First-principles data

We ran r2SCAN+U on Ce2PuO4Te (No. 123) and found that its occupation n_5f per Pu atom is 4.8, its occupied Pu 5f band center relative to the Fermi level is -2.57 eV, its occupation n_2p per O atom is 4.7, its occupied O 2p band center relative to the Fermi level is -4.22 eV, its occupation n_5s per Te atom is 1.7 and its occupied Te 5s band center relative to the Fermi level is -10.86 eV.

When Cs(NH3)OH (C2/m) is calculated with r2SCAN+rVV10, the absolute value of the nuclear quadrupole coupling constant of oxygen is 8.32 MHz, the max. NQR freq. (O) is 2.49 MHz, the nitrogen electric field gradient (Vzz) is -6.80 ×10²¹ V/m², the EFG asymmetry (N) is 0.04, the absolute value of the nuclear quadrupole coupling constant of nitrogen is 3.36 MHz and the max. NQR freq. (N) is 2.55 MHz.

We ran r²SCAN on ZrInAl (No. 141) and found that its occupation n_4d per Zr atom is 3.3, its occupied Zr 4d band center relative to the Fermi level is -2.12 eV, its occupation n_5s per In atom is 1.0, its occupied In 5s band center relative to the Fermi level is -6.38 eV, its occupation n_5p per In atom is 2.2 and its occupied In 5p band center relative to the Fermi level is -3.32 eV.

When Ca2AuZn7 (No. 115) is calculated with r²SCAN, the real dielectric function ε1(633 nm) is -21 and the imaginary dielectric function ε2(633 nm) is 11.

We ran r2SCAN+U on Y2NiPdO6 (No. 14) and found that its yttrium electric field gradient (Vzz) is -8.06 ×10²¹ V/m², its EFG asymmetry (Y) is 0.46, its nickel electric field gradient (Vzz) is -1.89 ×10²¹ V/m², its EFG asymmetry (Ni) is 0.65, its absolute value of the nuclear quadrupole coupling constant of nickel is 7.40 MHz and its max. NQR freq. (Ni) is 3.95 MHz.

When La2Ag3In4Ga (No. 115) is calculated with r²SCAN, the average QTAIM charge of La is 1.53 e, the average QTAIM charge of Ag is -0.75 e, the average QTAIM charge of In is -0.11 e and the average QTAIM charge of Ga is -0.36 e.

When Ca4Au3In (Pmm2) is calculated with r²SCAN, the DOS at EF with SOC is 0.57 per eV per atom.

When Ti3NbPd12 (P4/mmm) is calculated with r²SCAN, the occupation n_3d per Ti atom is 2.6, the occupied Ti 3d band center relative to the Fermi level is -3.02 eV, the occupation n_4d per Nb atom is 4.0, the occupied Nb 4d band center relative to the Fermi level is -3.56 eV, the occupation n_4d per Pd atom is 9.3 and the occupied Pd 4d band center relative to the Fermi level is -3.87 eV.

We ran r²SCAN on La5CoGe2 (No. 62) and found that its net magnetic moment μ is 0.00 μB per atom.

When Zn2InGaCl6 (No. 15) is calculated with r2SCAN+rVV10, the zinc electric field gradient (Vzz) is -4.87 ×10²¹ V/m², the EFG asymmetry (Zn) is 0.10, the absolute value of the nuclear quadrupole coupling constant of zinc is 14.4 MHz, the max. NQR freq. (Zn) is 4.30 MHz, the indium electric field gradient (Vzz) is -0.43 ×10²¹ V/m² and the EFG asymmetry (In) is 0.49.

When NiRuZnGa (No. 47) is calculated with r²SCAN, the density of states at the Fermi level is 0.37 per eV per atom.

We ran r2SCAN + spin-orbit coupling on InGaCl4 (No. 62) and found that its r2SCAN band gap with spin-orbit coupling is 3.80 eV.